Computed values

Compound, Space group, Case, Functional, Result
MnGeTe3, R-3, "two-dimensional crystal, 2 layers", r2SCAN, average DOS within approximately ±0.2 eV of the Fermi level 0.420 states/eV per atom; near-EF spin polarization 99.87 %; largest single-site spin moment (m_max) 4.278 Bohr magnetons
La2Y3ScTe6, C2/m, -, HSE06, E_f -1.56 eV atom⁻¹
CsSnBi, P63mc, "(10-10) surface, 4.0 Å film", PET-MAD-S 1.6 (machine-learned potential), surface energy per unit area 0.32 J m⁻²
IrB, P-6m2, "(11-20) surface plane, 10.6 Å film", r2SCAN, average DOS within approximately ±0.2 eV of the Fermi level 0.433 states/eV per atom